## Rb$_2$LiVO$_4$ (Cmc2$_1$, #36), point defect $\mathrm{v_{O}}^{0}$ (site 3 of 3), simulation box of 32 atoms
PBEsol+DMFT results
largest lasting moment of a d shell in the paramagnet: 0.772 μB
largest instantaneous moment of a d shell: 1.500 μB

## BeCu$_2$SiTe$_4$ (I-42m, #121), point defect $\mathrm{Pd_{Cu}}$, site fraction 1/8
PBEsol+DMFT results
largest lasting moment of a d shell in the paramagnet: 0.022 μB
largest instantaneous moment of a d shell: 0.466 μB